* Ta3Ni4 (I4/mmm): r²SCAN+rVV10 E_f -0.27 eV per atom